{"formula": "clean Cu(111) vs. amorphous TiO₂ with 4.1 OH/nm²", "case": "initial uptake of HfCl4 after the inhibitor ethanol (100 Pa; a full layer wherever it stays), gas-phase precursor at a pressure of 10 Pa", "xc": "transition-state theory on r²SCAN+rVV10 (no better than guessing on published processes)", "remark": "this method missed its lab check on sticking probabilities; first steps on ideal surfaces, not a film's selectivity; one patch of a glass that a learned potential made; the limits are for a further step that takes 1 s or no time; this approach missed its lab check on selectivity; uptake on TiO2 may be too low", "lower limit of log10 of the uptake rate on Cu(111) over that on TiO2 (150 °C)": -3.0, "upper limit of log10 of the uptake rate on Cu(111) over that on TiO2 (150 °C)": 0.0}